{"compound": "Zr2Ta3Ge4", "space_group": "P21/c", "system": "(010) surface, 10.4 Å film", "method": "r²SCAN+SOC", "density of states within about 0.2 eV of the Fermi level [states/eV per atom]": 0.453}
{"compound": "orthorhombic MgGa", "space_group": "Cmcm", "method": "hybrid DFT (HSE06)", "density of states within about 0.2 eV of the Fermi level [states/eV per atom]": 0.252, "mean Fermi velocity [10⁵ m/s]": 11.52}
{"compound": "hexagonal Sc2HfZn6 (10-10) surface", "space_group": "P6/mmm", "system": "12.9 Å slab", "method": "DFT-PBEsol", "density of states within about 0.2 eV of the Fermi level [states/eV per atom]": 0.822}
{"compound": "monoclinic Cu8Al3 (100) surface", "space_group": "C2/m", "system": "4.0 Å slab", "method": "DFT (LDA)", "remark": "doubtful", "density of states within about 0.2 eV of the Fermi level [states/eV per atom]": 0.419}
{"compound": "ZrPd2In", "space_group": "P4/mmm", "system": "(110) surface, 4.8 Å film", "method": "DFT (r2SCAN)", "density of states within about 0.2 eV of the Fermi level [states/eV per atom]": 0.823}
{"compound": "L12 Pt3Ag", "space_group": "Pm-3m", "method": "hybrid DFT (HSE06)", "density of states within about 0.2 eV of the Fermi level [states/eV per atom]": 0.664}
{"compound": "Sc2NiAl4Si2", "system": "film with its surfaces parallel to the (001) planes, approximately 9 Å thick, indexed in the unit cell of the ordered structure", "method": "TM", "density of states within about 0.2 eV of the Fermi level [states/eV per atom]": 0.643}
{"compound": "trigonal CaScCu2Ge2 (11-20) surface", "space_group": "P-3m1", "system": "8.4 Å slab", "method": "DFT (LDA)", "density of states within about 0.2 eV of the Fermi level [states/eV per atom]": 0.478}
{"compound": "HfZrCoSi2", "space_group": "C2/m", "method": "BEEF-vdW", "density of states within about 0.2 eV of the Fermi level [states/eV per atom]": 0.680}
{"compound": "hexagonal Ti2Si (10-10) surface", "space_group": "P-62m", "system": "11.8 Å slab", "method": "hybrid DFT (HSE06)", "density of states within about 0.2 eV of the Fermi level [states/eV per atom]": 0.503}
{"compound": "rhombohedral Cu2Sb3 (10-11) surface", "space_group": "R-3c", "system": "14.0 Å slab", "method": "HISS", "density of states within about 0.2 eV of the Fermi level [states/eV per atom]": 0.325}
{"compound": "rhombohedral Pd2NiGe4 (11-20) surface", "space_group": "R-3m", "system": "5.8 Å slab", "method": "HSE12s", "remark": "doubtful", "density of states within about 0.2 eV of the Fermi level [states/eV per atom]": 0.286}
{"compound": "YCuPb", "system": "film with its surfaces parallel to the (10-10) planes, about 8 Å thick, with nickel in place of the outermost copper", "method": "hybrid DFT (HSE06)", "density of states within about 0.2 eV of the Fermi level [states/eV per atom]": 0.528}
{"compound": "tetragonal MoPt3", "space_group": "I4/mmm", "method": "hybrid DFT (HSE06)", "density of states within about 0.2 eV of the Fermi level [states/eV per atom]": 0.527, "mean Fermi velocity [10⁵ m/s]": 5.897}
{"compound": "tetragonal Ni4Cu3Zn (100) surface", "space_group": "I4/mmm", "system": "4.0 Å slab", "method": "DFT-PBEsol", "remark": "doubtful", "density of states within about 0.2 eV of the Fermi level [states/eV per atom]": 1.396}
{"compound": "monoclinic Ta5Mo3 (010) surface", "space_group": "C2/m", "system": "4.8 Å slab", "method": "HISS", "density of states within about 0.2 eV of the Fermi level [states/eV per atom]": 0.435}
{"compound": "hexagonal Pd5Zn", "space_group": "P-62m", "method": "DFT (LDA)", "density of states within about 0.2 eV of the Fermi level [states/eV per atom]": 1.432}
{"compound": "monoclinic Ti2V3C4 (001) surface", "space_group": "C2/m", "system": "12.7 Å slab", "method": "DFT (r2SCAN)", "density of states within about 0.2 eV of the Fermi level [states/eV per atom]": 0.570}
{"compound": "monoclinic Mo2As3 (100) surface", "space_group": "P21/m", "system": "12.0 Å slab", "method": "r²SCAN+rVV10", "density of states within about 0.2 eV of the Fermi level [states/eV per atom]": 0.347}
{"compound": "TaWAu", "space_group": "P4/nmm", "system": "(100) surface, 8.2 Å film", "method": "DFT (LDA)", "density of states within about 0.2 eV of the Fermi level [states/eV per atom]": 0.787}
{"compound": "4H-metallic silver (10-11) surface", "space_group": "P63/mmc", "system": "11.4 Å slab", "method": "r²SCAN+D3(BJ)", "density of states within about 0.2 eV of the Fermi level [states/eV per atom]": 0.290}
{"compound": "BaFeP", "space_group": "P4/nmm", "system": "(100) surface, 17.1 Å film", "method": "DFT-PBEsol", "density of states within about 0.2 eV of the Fermi level [states/eV per atom]": 0.906}
{"compound": "tetragonal Ti3TaCoAl5", "space_group": "P4mm", "method": "r²SCAN+rVV10", "density of states within about 0.2 eV of the Fermi level [states/eV per atom]": 0.661}
{"compound": "FePtNi", "system": "film with its surfaces parallel to the (100) planes, ~8 Å thick, indexed on the ordered crystal's axes, outermost Fe replaced by Pd", "method": "optB86b-vdW", "density of states within about 0.2 eV of the Fermi level [states/eV per atom]": 1.052, "spin polarisation near the Fermi level [%]": -38.03, "largest spin moment on one atom [μB]": 2.926}